When melt-quenched amorphous SiZnO<sub>x</sub> (Si:Zn = 70:30) is calculated with r²SCAN+rVV10 (remark: a learned potential made the glass), the electronic dielectric constant is 2.44 and the ε<sub>s</sub> is 5.57.